Simulation summary

PBEsol gives AlAu₅ in P6̄2m, no. 189 a frequency of the lowest Γ-point optical mode (negative values denote imaginary frequencies) of 57.00 1/cm, an e-ph resistivity at 300 K (I ∥ ab) of 12.06 micro-ohm cm, a c-axis ρ_e-ph at 300 K of 7.267 micro-ohm cm, an EPC constant λ of 0.454 and an electron mean free path at 300 K of 10.62 nm. PET-OMat-S (machine-learned potential) predicts that Mg2NiAu3 in R-3m has a frequency of the lowest Γ-point optical mode (negative values denote imaginary frequencies) of -31.60 1/cm. rVV10 predicts that YFClI in R3m has a frequency of the lowest Γ-point optical mode (negative values denote imaginary frequencies) of 84.80 1/cm. r²SCAN predicts that B3 beryllium telluride (-2.25% [110] uniaxial strain, lateral dimensions fixed) has a frequency of the lowest Γ-point optical mode (negative values denote imaginary frequencies) of 463.5 1/cm. PBEsol gives CrTa₃ in Immm, no. 71 a frequency of the lowest Γ-point optical mode (negative values denote imaginary frequencies) of 133.7 1/cm. HSE06 predicts that CuIn₄Ni in P4/mmm, no. 123 (external pressure of 1.5 GPa) has a frequency of the lowest Γ-point optical mode (negative values denote imaginary frequencies) of 74.78 1/cm. LDA predicts that AgAuBr₆ in P312, no. 149 has a frequency of the lowest Γ-point optical mode (negative values denote imaginary frequencies) of 51.60 1/cm. MACE-MPA-0 (machine-learned potential) predicts that full-Heusler Fe₂SnTi ([001], [110] shear strain component = +3.6%) has a frequency of the lowest Γ-point optical mode (negative values denote imaginary frequencies) of 219.7 1/cm.